{"formula": "wurtzite GaN", "sg": "No. 186", "case": "As at the N position complexed with As at the N position (As_N–As_N), charge +1, spin 1/2, about Cs symmetry, nucleus: N with 4 Ga at 1.92 to 1.96 Å, 3.32 Å from the atom with the most spin, mean of 2 alike", "xc": "r2SCAN on HSE06 geometries", "remark": "in a test radical the isotropic part was over 25% off the all-electron value", "isotropic ¹⁴N hyperfine coupling a [MHz]": 12.1, "axial ¹⁴N hyperfine coupling b (A∥ = a + 2b) [MHz]": 3.17}